Simulation summary

HgZn4Te5 (I-4m2), (100) surface, 6.5 Å film by HSEsol -> electron affinity 3.50 eV
Sr2ZnPBi (#11), (010) surface, 6.7 Å thick film by HISS+SOC -> electron affinity 2.85 eV
Y2ScN3 (#71), (010) surface, 9.5 Å thick film by MS-PBEl -> electron affinity 2.59 eV
Sr2SiO4 (#70), (010) surface, 5.1 Å thick film by HISS -> electron affinity 1.87 eV
InAlAsSb (#31), (100) surface, 10.8 Å thick film by PBEsol -> electron affinity 3.92 eV
PbTe2 (#140), (100) surface, 13.8 Å thick film by HSE06 -> electron affinity 4.56 eV
FrCdP (#129), (100) surface, 9.0 Å thick film by N12-SX -> electron affinity 2.17 eV
BaCdOS, (11-20) surface slab, ~8 Å thick, indexed on the ordered crystal's axes by HSE06 -> electron affinity 2.01 eV
In4GaP5 (#119), (100) surface, 6.1 Å thick film by HSEsol -> electron affinity 4.57 eV
YbCeSe3 (#63), (110) surface, 7.6 Å thick film by r²SCAN (remark: 4f levels left out) -> electron affinity 5.07 eV
Ca4AlSn3 (#140), (101) surface, 10.6 Å thick film by PBEsol -> electron affinity 3.27 eV
NaBGeO4 (#82), (100) surface, 9.6 Å thick film by HSEsol+SOC -> electron affinity 3.74 eV
PtTeSe4, 2D form by r²SCAN+SOC -> electron affinity 4.54 eV
phenacite-type Ge3N4, (0001) surface, 7.7 Å thick film by r²SCAN -> electron affinity 5.03 eV
KLiCu2Br4 (#23), (001) surface, 4.2 Å thick film by PBEsol -> electron affinity 2.70 eV
NaPSe3 (#12), (010) surface, 7.7 Å thick film by PBEsol -> electron affinity 3.35 eV
InP (#136), (001) surface, 18.7 Å thick film by r²SCAN+D3(BJ) -> electron affinity 4.18 eV [measured: InP (zincblende, F-43m): electron affinity = 4.35 eV (300 K)]
In6P5As (#5), (100) surface, 12.5 Å thick film by PBEsol -> electron affinity 4.19 eV
TlGeF2Br (#11), 2D form, 3 ML by HSE06 (remark: doubtful: the cell may not be fully relaxed) -> electron affinity 3.00 eV
FeSbSe (P21/c), (010) surface, 12.1 Å film by HISS -> electron affinity 4.38 eV
BiF3 (P-3c1), (0001) surface, 10.7 Å film by PBEsol -> electron affinity 3.57 eV
GeI2 (#186), 2D form, 4 ML by HSE06 -> electron affinity 3.56 eV
InAl4As4Sb (#160), (11-20) surface, 6.2 Å thick film by LDA -> electron affinity 4.94 eV
CsRbLa2O4 (#187), (11-20) surface, 3.7 Å thick film by r²SCAN+D4 -> electron affinity 0.68 eV